When tris(silyl)amine on bare In0.5Ga0.5As(110) (undissociated, 0.69 molecules/nm²) is calculated with r2SCAN+rVV10 (remark: the alloy is an ordered stand-in), the adsorbate net charge from Bader analysis is 0.01 e and the adsorbate-induced shift of the vacuum level is -0.41 eV.
We ran rev-vdW-DF2 on CH2OH(ads) on Rh(111) precovered with cyclopentadienyl (Cp) groups at 1.9 per nm² (1.57 nm² surface supercell) and found that its q_ads (Bader) is -0.15 e, its ΔWF on adsorption is -0.09 eV and its top harmonic vibrational frequency of the adsorbed species is 3441 cm^-1.
We ran rev-vdW-DF2 on CH3CHOH adsorbed on Ru(0001) precovered with 1.3 hfac per nm² (1.59 nm² cell, hfac: hexafluoroacetylacetonate) and found that its q_ads (Bader) is -0.12 e, its ΔWF on adsorption is -0.29 eV and its top harmonic vibrational frequency of the adsorbed species is 3253 cm^-1.
When SiF* on Si-terminated NbSi2(10-12) precovered with 13.7 Si*/nm² (1.53 nm² surface supercell) is calculated with rev-vdW-DF2 (remark: the surface itself rearranges; the layer has a lower arrangement that the search missed), the q_ads (Bader) is 0.04 e, the ΔWF on adsorption is 0.14 eV and the top harmonic vibrational frequency of the adsorbed species is 805 cm^-1.
We ran rev-vdW-DF2 on CCHCHCHC on the (111) surface of iridium precovered with 3.9 nitrogen atoms per nm² (1.03 nm² surface supercell) and found that its q_ads (Bader) is -0.49 e, its ΔWF on adsorption is -0.81 eV and its top harmonic vibrational frequency of the adsorbed species is 3095 cm^-1.
When CO2 adsorbed on bare wurtzite-phase ZnO(10-10) (undissociated, 0.75 molecules/nm²) is calculated with r2SCAN+rVV10, the adsorbate net charge from Bader analysis is -0.17 e and the adsorbate-induced shift of the vacuum level is 0.40 eV.
When NiCp2 adsorbed on Ni/Si-terminated NiSi(111) precovered with 5.2 CH3 per nm² (1.54 nm² surface supercell) is calculated with rev-vdW-DF2, the q_ads (Bader) is -1.04 e, the ΔWF on adsorption is -0.08 eV and the top harmonic vibrational frequency of the adsorbed species is 3160 cm^-1.
We ran r2SCAN+rVV10 on ZrCp(NMe2)3 adsorbed on fluorinated bixbyite Y2O3(111), with 3.1 bridging F per nm² (undissociated, 0.52 molecules/nm²) and found that its adsorbate net charge from Bader analysis is -0.09 e and its adsorbate-induced shift of the vacuum level is -0.14 eV.
We ran rev-vdW-DF2 on Ta(CH2)/ε-TaN(10-11) (N-terminated surface) and found that its q_ads (Bader) is 0.57 e, its ΔΦ (after minus before adsorption) at one adsorbate per 1.12 nm² is -0.22 eV and its top harmonic vibrational frequency of the adsorbed species is 3071 cm^-1.
When CF4 on chlorine-terminated monoclinic HfO2(-111) with terminal and bridging Cl densities of 2.3 and 6.9 per nm² (undissociated, 0.76 molecules/nm²) is calculated with r2SCAN+rVV10, the adsorbate net charge from Bader analysis is -0.01 e and the adsorbate-induced shift of the vacuum level is -0.05 eV.
When SiH3N(CH3)2 adsorbed on the Si-terminated (011) surface of MnP-type RhSi (axes b < a < c) with 10.1 F per nm² adsorbed beforehand (1.58 nm² surface supercell) is calculated with rev-vdW-DF2 (remark: the surface itself rearranges; the layer rearranges into a lower form than its reference; it may split as it lands; the layer has a lower arrangement that the search missed; may include a further rebuilding of the surface), the q_ads (Bader) is 0.40 e, the ΔWF on adsorption is -1.00 eV and the top harmonic vibrational frequency of the adsorbed species is 3050 cm^-1.
We ran rev-vdW-DF2 on SiH3Cl adsorbed on Si-terminated IrSi(011) (axes b < a < c) precovered with 10.2 F per nm² (1.57 nm² surface supercell) (remark: the surface itself rearranges; the layer rearranges into a lower form than its reference; an adsorbed state may be short-lived; it may split as it lands; the layer has a lower arrangement that the search missed; the search may have missed a lower arrangement of the layer; may include a further rebuilding of the surface) and found that its q_ads (Bader) is 0.18 e, its ΔWF on adsorption is -0.38 eV and its top harmonic vibrational frequency of the adsorbed species is 2240 cm^-1.